DFT results

[ωB97M-V/SMD//B3LYP-D4] acid hydrolysis of the Si–O bond in SiF3-OSn(OH)3 (tin silicate cluster model) with H3O⁺ in aqueous solution, 3 additional explicit water molecules, 1 M etchant, associative mechanism (remark: this method missed its lab check; a structure keeps a stray imaginary mode; includes the metal's uptake of water; the metal may hold too few waters; forms with a further bridge, which can be much lower, were left out): ΔE(TS2, 2 H transfers) relative to separated reactants = -82.7 kJ mol⁻¹